Computed values

Within r2SCAN+rVV10+SOC, Pd substituting for Ag (next to 5 Ag and 7 Au) in Au7Ag5 [C2/m] (1 in 15) is found to have an electronic DOS in a window of about ±0.4 eV centered on the Fermi energy of 0.265 states/eV per atom.
Within HSE06 hybrid DFT, Sb_P (next to 2 Hf and 4 Zr) in cubic ordered Hf0.25Zr0.75P [Pm-3m] (1 in 16) is found to have an electronic DOS in a window of about ±0.4 eV centered on the Fermi energy of 0.370 states/eV per atom.
triclinic Nb10LiGa7 [P1] (middle pair) was studied in DFT (PBEsol), where its electronic DOS in a window of about ±0.4 eV centered on the Fermi energy equals 0.578 states/eV per atom.
W substituting for Ti in Hf2Nb2TiC5 [R3m] (1 in 4) was studied in vdW-DF2, where its electronic DOS in a window of about ±0.4 eV centered on the Fermi energy equals 0.302 states/eV per atom.
Within r2SCAN meta-GGA, Ga substituting for B in CrB-type NbB [Cmcm] (1 in 14) is found to have an electronic DOS in a window of about ±0.4 eV centered on the Fermi energy of 0.237 states/eV per atom.
Within DFT (PBEsol), neutral O_i in tetragonal VMo5Ge2 [P-4m2] (32-atom cell) is found to have an electronic DOS in a window of about ±0.4 eV centered on the Fermi energy of 0.514 states/eV per atom.
A neutral Ar interstitial in ZnSn4 [C2/c] (30-atom cell) was studied in HSE06 hybrid DFT (remark: doubtful: the cells may differ in a second way, such as a distortion that only some of them made, so their differences needn't come from the stated change), where its electronic DOS in a window of about ±0.4 eV centered on the Fermi energy equals 0.388 states/eV per atom.
Within r2SCAN meta-GGA, neutral Sb_In in tetragonal BaIn2Sb [P4mm] (32-atom cell) is found to have an electronic DOS in a window of about ±0.4 eV centered on the Fermi energy of 0.301 states/eV per atom.
Within DFT (PBEsol), neutral Al_Cu in tetragonal TaCuAl2 [P4/mmm] (32-atom cell) is found to have an electronic DOS in a window of about ±0.4 eV centered on the Fermi energy of 0.306 states/eV per atom.
Within DFT (PBEsol), Mn substituting for Mo (site 4 of 4) in Mo3RuN4 [P-6m2] (16.7% Mn) is found to have an electronic DOS in a window of about ±0.4 eV centered on the Fermi energy of 0.586 states/eV per atom, a near-EF spin polarization of 9.02 %, a cell spin magnetic moment of 2.203 Bohr magnetons and a largest local spin magnetic moment μ_spin of 2.135 Bohr magnetons.
Within HSE06 hybrid DFT, a neutral Ge-on-Sc antisite (next to 1 As, 2 Ge and 3 Te) in Sc4GeAsTe2 [P2/m] (32-atom cell) is found to have an electronic DOS in a window of about ±0.4 eV centered on the Fermi energy of 0.237 states/eV per atom.
Neutral H_i in trigonal Hf6CN [P-31c] (32-atom cell) was studied in r2SCAN meta-GGA, where its electronic DOS in a window of about ±0.4 eV centered on the Fermi energy equals 0.606 states/eV per atom.
Bi_Se (next to 2 Ta and 1 W) in triclinic TaWS3Se [P1] (1 in 4) was studied in HISS, where its electronic DOS in a window of about ±0.4 eV centered on the Fermi energy equals 0.254 states/eV per atom.
A neutral C interstitial in TiIn3 [I4/mmm] (36-atom cell) was studied in HISS, where its electronic DOS in a window of about ±0.4 eV centered on the Fermi energy equals 0.307 states/eV per atom.
Within HSE06 hybrid DFT, Fe4Pd3Ni [I4/mmm] is found to have an electronic DOS in a window of about ±0.4 eV centered on the Fermi energy of 0.421 states/eV per atom, a near-EF spin polarization of -51.42 % and a largest local spin magnetic moment μ_spin of 3.357 Bohr magnetons.
Neutral Au_i in tetragonal AuAg12In2Sn [P4mm] (32-atom cell) was studied in r2SCAN meta-GGA, where its electronic DOS in a window of about ±0.4 eV centered on the Fermi energy equals 0.268 states/eV per atom.
Within SOGGA, Ni_Ir in tetragonal IrCoPt [I4mm] (1 in 18) is found to have an electronic DOS in a window of about ±0.4 eV centered on the Fermi energy of 1.270 states/eV per atom, a near-EF spin polarization of -2.22 % and a largest local spin magnetic moment μ_spin of 1.714 Bohr magnetons.
Neutral As_Sb (4-fold site) in tetragonal Sr2Cu4AsSb3 [P-4m2] (30-atom cell) was studied in r2SCAN+SOC, where its electronic DOS in a window of about ±0.4 eV centered on the Fermi energy equals 0.309 states/eV per atom.
Neutral V_Ga in cubic ZrFeCoGa [F-43m] (32-atom cell) was studied in BEEF-vdW, where its electronic DOS in a window of about ±0.4 eV centered on the Fermi energy equals 1.004 states/eV per atom.
Al_Ge in orthorhombic copper germanium selenide (1 in 5) was studied in vdW-DF-cx, where its electronic DOS in a window of about ±0.4 eV centered on the Fermi energy equals 0.255 states/eV per atom.
Neutral Pd_Ag (next to 4 Ag and 8 Pd) in monoclinic Pd6Ag5Sn [P2/m] (24-atom cell) was studied in optPBE-vdW, where its electronic DOS in a window of about ±0.4 eV centered on the Fermi energy equals 0.386 states/eV per atom.
Si substituting for Al (site 1 of 2) in W3Mo3Al2 [Pmm2] (1 in 8) was studied in SG4, where its electronic DOS in a window of about ±0.4 eV centered on the Fermi energy equals 0.433 states/eV per atom.
Neutral V_Pd in tetragonal Mg3Pd4Al [I4/mmm] (32-atom cell) was studied in r2SCAN meta-GGA, where its electronic DOS in a window of about ±0.4 eV centered on the Fermi energy equals 0.368 states/eV per atom.
Within TM, Ti4Co7Ge6 [Im-3m] is found to have an electronic DOS in a window of about ±0.4 eV centered on the Fermi energy of 0.785 states/eV per atom.